{"compound": "SnCa3Se4", "space_group": "#123", "method": "SCAN+rVV10", "calculated smallest direct gap [eV]": 0.506}